crystal, space group, method, result
Ba3ZrTiRuO9, Amm2, r2SCAN meta-GGA, density 6.543 g/cm³; mean distance to the nearest neighbour 2.164 Å; lattice constant a 4.086 Å; lattice constant b 5.743 Å; lattice constant c 17.22 Å; mean distance from the Ba site to its first shell of neighbours 2.875 Å
Cu2HgTiS4, I-42m, r2SCAN meta-GGA, density 5.178 g/cm³; mean distance to the nearest neighbour 2.330 Å; lattice constant a 5.493 Å; lattice constant c 10.71 Å; mean distance from the Ti site to its 4 nearest neighbours 2.295 Å